{"compound": "Sc2Ir2O7", "space_group": "Fd-3m", "method": "r2SCAN-L", "density of states within about 0.4 eV of the Fermi energy [states/eV per atom]": 0.503}
{"compound": "Rh₂LaP₂", "space_group": "P3₂21, no. 154", "system": "neutral Rh self-interstitial, 30 atoms per supercell", "method": "HSE12", "density of states within about 0.4 eV of the Fermi energy [states/eV per atom]": 0.296}
{"compound": "SrCuBi", "space_group": "P-6m2", "system": "Te substituting for Bi, 1 in 8", "method": "optB88-vdW", "density of states within about 0.4 eV of the Fermi energy [states/eV per atom]": 0.282}
{"compound": "β-ZrSi", "space_group": "Cmcm", "system": "Cd substituting for Zr, 25% Cd", "method": "HSEsol", "density of states within about 0.4 eV of the Fermi energy [states/eV per atom]": 0.354}
{"compound": "Mo₃Ta₂S₅Se₅", "space_group": "P1, no. 1", "system": "Sb on the Mo site (next to 4 S and 2 Se), on 1 of 6 sublattice sites", "method": "vdW-DF2", "density of states within about 0.4 eV of the Fermi energy [states/eV per atom]": 0.396}
{"compound": "Ni3In", "space_group": "P63/mmc", "system": "Pd substituting for In, 1 in 6", "method": "WC", "density of states within about 0.4 eV of the Fermi energy [states/eV per atom]": 1.253, "spin polarization around the Fermi energy [%]": -30.33, "total magnetization of the cell [μ_B]": 4.885, "maximum atom-resolved spin moment [μ_B]": 0.303}
{"compound": "Nb₄Ta₃CN₆", "space_group": "I4mm, no. 107", "system": "O on the N site (site 3 of 6), O doping level: 16.7%", "method": "DFT-LDA", "density of states within about 0.4 eV of the Fermi energy [states/eV per atom]": 0.392}
{"compound": "GaCrNbC", "space_group": "P6₃mc, no. 186", "system": "Si on the C site, on 1 of 8 sublattice sites", "method": "GGA-PBEsol", "density of states within about 0.4 eV of the Fermi energy [states/eV per atom]": 0.641}
{"compound": "AlFe₂Mo", "space_group": "Fm-3m, no. 225", "system": "Pb on the Mo site, on 1 of 8 sublattice sites", "method": "MVS", "remark": "not the ground state; doubtful", "density of states within about 0.4 eV of the Fermi energy [states/eV per atom]": 1.020, "spin polarization around the Fermi energy [%]": -33.99, "total magnetization of the cell [μ_B]": 29.85, "maximum atom-resolved spin moment [μ_B]": 2.340}
{"compound": "CoFe₆MnB₄", "space_group": "Cmm2, no. 35", "system": "neutral Fe-site vacancy (next to 4 B, 10 Fe and 1 Mn), 36 atoms per supercell", "method": "r²SCAN", "density of states within about 0.4 eV of the Fermi energy [states/eV per atom]": 0.458, "spin polarization around the Fermi energy [%]": -31.12, "total magnetization of the cell [μ_B]": 51.96, "maximum atom-resolved spin moment [μ_B]": 3.102}
{"compound": "MgY2Pd3", "space_group": "P4/mmm", "method": "GGA-PBEsol", "density of states within about 0.4 eV of the Fermi energy [states/eV per atom]": 0.480, "GH [GPa]": 36.45, "aggregate Young's modulus Y (VRH) [GPa]": 97.49, "elastic stiffness c11 [GPa]": 136.1, "elastic stiffness c12 [GPa]": 77.93, "elastic stiffness c13 [GPa]": 79.71}
{"compound": "Ru3Ir", "space_group": "P63/mmc", "method": "GGA-PBEsol", "density of states within about 0.4 eV of the Fermi energy [states/eV per atom]": 0.824}
{"compound": "MnSc₃S₆", "space_group": "R3, no. 146", "method": "r²SCAN", "density of states within about 0.4 eV of the Fermi energy [states/eV per atom]": 0.255, "spin polarization around the Fermi energy [%]": 98.35, "maximum atom-resolved spin moment [μ_B]": 3.920}
{"compound": "CrTi₃Zr₂N₆", "space_group": "C2/m, no. 12", "method": "r²SCAN", "density of states within about 0.4 eV of the Fermi energy [states/eV per atom]": 0.369, "spin polarization around the Fermi energy [%]": -9.52, "maximum atom-resolved spin moment [μ_B]": 2.428}
{"compound": "IrMn₂Sc₃Ge₃", "space_group": "Amm2, no. 38", "method": "vdW-DF-cx", "density of states within about 0.4 eV of the Fermi energy [states/eV per atom]": 0.697, "spin polarization around the Fermi energy [%]": -27.16, "maximum atom-resolved spin moment [μ_B]": 3.014}
{"compound": "Zn₂RhLa₆", "space_group": "P-62m, no. 189", "system": "neutral Zn-site vacancy, 27 atoms per supercell", "method": "GGA-PBEsol", "density of states within about 0.4 eV of the Fermi energy [states/eV per atom]": 1.223}
{"compound": "Mo3Pt2Cu3", "space_group": "P-4m2", "system": "neutral Cu vacancy (next to 4 Cu, 4 Mo and 4 Pt), 32-atom cell", "method": "r2SCAN+SOC", "density of states within about 0.4 eV of the Fermi energy [states/eV per atom]": 0.633}
{"compound": "ZnAg₄", "space_group": "C2/m, no. 12", "method": "N12", "density of states within about 0.4 eV of the Fermi energy [states/eV per atom]": 0.262}
{"compound": "Ga₄Pt₄La₃", "space_group": "Immm, no. 71", "method": "mBEEF", "density of states within about 0.4 eV of the Fermi energy [states/eV per atom]": 0.644}
{"compound": "Pt₅MgP", "space_group": "P4/mmm, no. 123", "system": "S on the P site, on 1 of 4 sublattice sites", "method": "OFR2", "density of states within about 0.4 eV of the Fermi energy [states/eV per atom]": 0.382}
{"compound": "AgPt₁₂Mg₃", "space_group": "P4/mmm, no. 123", "system": "Li on the Mg site (site 1 of 2), on 1 of 6 sublattice sites", "method": "r2SCAN+SOC", "density of states within about 0.4 eV of the Fermi energy [states/eV per atom]": 0.751}
{"compound": "ordered ZrSe₀.₇₅S₀.₂₅", "space_group": "I4mm, no. 107", "method": "SOGGA", "density of states within about 0.4 eV of the Fermi energy [states/eV per atom]": 0.584}
{"compound": "awaruite (FeNi₃)", "system": "Bi on the Ni site, on 1 of 24 sublattice sites", "method": "OFR2", "density of states within about 0.4 eV of the Fermi energy [states/eV per atom]": 0.867, "spin polarization around the Fermi energy [%]": -61.32, "maximum atom-resolved spin moment [μ_B]": 2.952}
{"compound": "ZnPdLaGe₂", "space_group": "I-4m2, no. 119", "system": "neutral antisite La on the Pd sublattice, 25 atoms per supercell", "method": "r²SCAN", "remark": "doubtful: the average over energy may be far from the value at the Fermi level itself, and can even change the other way", "density of states within about 0.4 eV of the Fermi energy [states/eV per atom]": 0.319}
{"compound": "Tl₂Pd₃S₂", "space_group": "R-3m, no. 166", "method": "HSE", "density of states within about 0.4 eV of the Fermi energy [states/eV per atom]": 0.374, "GH [GPa]": 11.43, "aggregate Young's modulus Y (VRH) [GPa]": 32.18, "elastic stiffness c11 [GPa]": 75.12, "elastic stiffness c12 [GPa]": 60.58, "elastic stiffness c13 [GPa]": 40.80}
{"compound": "TlLu₃C", "space_group": "Pm-3m, no. 221", "method": "optB88-vdW", "density of states within about 0.4 eV of the Fermi energy [states/eV per atom]": 0.262}
{"compound": "PtNi₅PdGe₄", "space_group": "P3m1, no. 156", "system": "neutral antisite Pt on the Ge sublattice (7-fold site), 33 atoms per supercell", "method": "r2SCAN+rVV10", "density of states within about 0.4 eV of the Fermi energy [states/eV per atom]": 0.579}
{"compound": "CrMoC₂", "space_group": "P-3m1, no. 164", "system": "neutral C-site vacancy (site 1 of 2), 32 atoms per supercell", "method": "HISS", "density of states within about 0.4 eV of the Fermi energy [states/eV per atom]": 0.338}
{"compound": "VMo", "space_group": "Pmmn", "system": "Ta substituting for V (next to 8 Mo and 6 V), 25% Ta", "method": "vdW-DF-cx", "density of states within about 0.4 eV of the Fermi energy [states/eV per atom]": 0.843}
{"compound": "FeV₃Hf₂", "space_group": "R-3m, no. 166", "system": "neutral Hf-site vacancy, 24 atoms per supercell", "method": "HSE", "density of states within about 0.4 eV of the Fermi energy [states/eV per atom]": 0.756}
{"compound": "CuAg₄", "space_group": "P4/mmm, no. 123", "system": "Mg on the Ag site (site 5 of 5), Mg doping level: 12.5%", "method": "BEEF-vdW", "density of states within about 0.4 eV of the Fermi energy [states/eV per atom]": 0.290}
{"compound": "Pt₂B", "space_group": "P6₃/mmc, no. 194", "system": "Sb on the Pt site, on 1 of 16 sublattice sites", "method": "optPBE-vdW", "density of states within about 0.4 eV of the Fermi energy [states/eV per atom]": 0.388}